Q: What does PBEsol on r²SCAN+rVV10 geometries give for an M-phase (P21/c) Hf<sub>0.5</sub>Zr<sub>0.5</sub>O<sub>2</sub> (-111) film with 6 layers of metal ions and vacuum on both sides (Hf and Zr in alternate planes, bare, doped with 1 Be for Hf and 1 O vacancy per 44 Å² cell, dopants in the outermost cation layer) (remark: not checked against measurements)?
A: The solution energy (taking up wurtzite BeO and giving off monoclinic HfO2) is 1.059 eV per Be and the change on doping in the vacuum-level step (face near the dopants minus far face) is 0.24 eV.